Simulation summary

LAK on r2SCAN geometries predicts that a Zn atom (bonded to 4 O; 3.95 Å from the defect) at an O vacancy with one H 2.8 Å away (charge -1; as H on metal; the missing O was bonded to 3 Ga; the metals nearest to the vacant site are Ga at 1.5 Å, Ga at 1.6 Å, Ga at 2.5 Å, Zn at 3.3 Å and Zn at 3.7 Å) in a-GaZnO (Ga:Zn = 1:2) (remark: such values missed their lab check; a learned potential made the glass; metals trap two of the electrons, and in HSE06 such forms are almost never as stable as charge +1) has a quadrupole coupling C_Q of ⁶⁷Zn of 29.4 MHz. r2SCAN on HSE06 geometries gives Be on Al's site in alpha-Al2O3 (R-3c) (charge +2, spin 3/2, about C3 symmetry, nucleus: O with 4 Al at 1.87 to 2.03 Å, 2.47 Å from the atom with the most spin, mean of 3 alike) (remark: in a test radical the isotropic part was over 25% off the all-electron value) an isotropic ¹⁷O hyperfine coupling a of -8.73 MHz and an axial ¹⁷O hyperfine coupling b (A∥ = a + 2b) of -9.11 MHz. rev-vdW-DF2 gives MoO2F2 adsorbed on Mo(110) with an B precoverage of 23.2 nm⁻² (1.12 nm² cell) a net Bader charge on the adsorbate of -0.70 e and a work function change on adsorption of 0.34 eV. HSE06 on r2SCAN+rVV10 geometries predicts that HfO2, tetragonal, S.G. P42/nmc, cation sites 6.25% Al and 3.12% W (stress-free, one quasi-random Hf29Al2WO64 cell) (remark: not checked against measurements; the tetragonal cell is distorted, and is tetragonal only on average) has a highest filled level relative to the polar Pca21 phase's (aligned at the anions) of -0.13 eV and a lowest empty level relative to the polar Pca21 phase's (aligned at the anions) of 0.11 eV. PBEsol ΔSCF on r2SCAN+rVV10 geometries predicts that a C atom (in C2H6Al; bonded to 3 H and Al; one of 2 alike) of the adsorbed product of the step O-H* + AlMe3 → O-AlMe2* + CH4 on α-quartz SiO2(10-10) with 7.6 vicinal silanols per nm² (coverage 0.76 per nm²) (remark: not checked against measurements; the product may have lower forms) has a core-level C 1s binding-energy shift (relative to C bonded to 3 H and Al in gaseous AlMe3) of -0.90 eV. r2SCAN-D4/SMD//B3LYP-D4 gives the aqueous reaction HF + Si(OH)2(OSiH3)(CH2CH2CH2NH2) → SiF(OH)2(CH2CH2CH2NH2) + SiH3(OH) (undissociated molecules at 1 mol/L in pure water, no explicit solvent) (remark: checked against only a few measurements; the continuum hydrates HF too weakly) a Gibbs energy of reaction at 25 °C of -37.7 kJ/mol. LAK on r2SCAN geometries predicts that an O atom (bonded to 3 In; to 4 In without the defect; 2.00 Å from the defect) at an O vacancy (charge +2; the missing O was bonded to 3 In; nearest metals In at 2.0 Å, In at 2.0 Å, In at 2.2 Å, In at 3.4 Å and In at 3.4 Å) in a-InZnO (In:Zn = 2:1) (remark: such values missed their lab check; a learned potential made the glass) has a quadrupole coupling C_Q of ¹⁷O of 4.07 MHz. ωB97M-V/SMD//B3LYP-D4 with no outer waters gives the reduction half-reaction of [TiF3(OH)2]⁻ in aqueous solution, [TiF3(OH)2]⁻ + H2O + H⁺ + e⁻ → [TiF3(OH)(H2O)2]⁻ (remark: this method missed its lab check; the method's mean absolute error on like measurements is 0.49 V) a standard reduction potential vs SHE of -0.38 V. r2SCAN predicts that the Mg–Ti complex (MgSi–TiSi) in 4H-SiC (in its lowest form at each charge) (remark: not checked against measurements) has a relaxation volume (charge -2, Fermi level at the valence band top) of 13.3 Å³, a relaxation volume (charge -2, Fermi level at the conduction band bottom) of 12.5 Å³, a slope of the formation energy with tensile biaxial strain in the (001) plane (charge -2, Fermi level at the valence band top) of -295 meV/%, a slope of the formation energy with tensile strain under uniaxial stress along [100] (charge -2, Fermi level at the valence band top, minimum over orientations) of -135 meV/% and a slope of the formation energy with tensile strain under uniaxial stress along [100] (charge -2, Fermi level at the valence band top, maximum over orientations) of -86 meV/%. RPBE//r2SCAN+rVV10 predicts that the etch step (*Ge)2(*GeH)Ge(OCH3) + HCl(g) → (*Ge)2GeCl(OCH3) + *GeH2 (HCl breaking the Ge-Ge dimer bond) on Ge(100)-(2×1), with one H on each dimer atom (1.28 nm² cell) (remark: r2SCAN+rVV10 missed its lab check on barriers; a proton is already shared or passed in the adsorbed state) has an activation barrier (from the adsorbed state) of 1.37 eV. r2SCAN+rVV10 predicts that wurtzite-type GaN with beryllium substituted on 4.17% and germanium on 4.17% of the cation sites (stress-free, one quasi-random Ga44Be2Ge2N48 cell) (remark: not checked against measurements) has a longitudinal sound speed along c at open circuit of 8.23 km/s. DD-PBE0 on r2SCAN geometries gives an extra Co atom in phosphosilicate glass with one P to eight Si (charge +1, mean over cells) (remark: not checked against measurements; the glass is a bond-switching model) a barrier to migrate 10 Å from its lowest site of 1.13 eV.